First-principles data

wurtzite BeO (space group P6_3mc, hexagonal) / PBE0 / calculated energy band gap: 10.39 eV [measured: band gap = 10.6 eV]
As1 Se3 Tl3 (space group R3m, rhombohedral) / r2SCANh / calculated energy band gap: 1.46 eV [measured: band gap = 1.3 eV]